{"compound": "thermal ALD of Ni2Si on Ni-terminated δ-Ni2Si(100) (axes b < a < c) from Ni(EtCp)2, then SiCl4, then H2", "system": "doses: 10 Pa for 2 s then 100 Pa for 10 s then 100 Pa for 10 s, with 5 s purges", "method": "a mean-field microkinetic model on optB88-vdW//rev-vdW-DF2 (worse than guessing on published processes)", "remark": "this model missed its lab check; growth from the precursor alone may be false; the model has no sink for the precursor's carbon, so any that stays limits growth; no growth of Ni2Si; that may be false, as this functional puts deposition too far uphill", "net Ni GPC at 100 °C [atoms/nm²]": 0.14, "net Si GPC at 100 °C [atoms/nm²]": 0.071}
{"compound": "NiSi2 ALD (thermal, substrate: Si-terminated NiSi2(111), pulse 1: Ni(acetylacetonate)2, pulse 2: SiH2Cl2)", "system": "doses: 10 Pa for 2 s then 100 Pa for 10 s, with 5 s purges, acac: acetylacetonate", "method": "a mean-field microkinetic model on r2SCAN+rVV10//rev-vdW-DF2 (worse than guessing on published processes)", "remark": "this model missed its lab check; the model has no sink for the precursor's carbon, so any that stays limits growth; saturation is unsure, as dense layers rebuild the surface; no growth of NiSi2, with solid SiO2 favoured; that may be false, as this functional puts deposition too far uphill; not yet steady", "net Ni GPC at 200 °C [atoms/nm²]": 0.00, "net Si GPC at 200 °C [atoms/nm²]": 0.00, "net Ni GPC at 300 °C [atoms/nm²]": 0.00, "net Si GPC at 300 °C [atoms/nm²]": 0.0080, "net Ni GPC at 400 °C [atoms/nm²]": 0.00, "net Si GPC at 400 °C [atoms/nm²]": 0.00}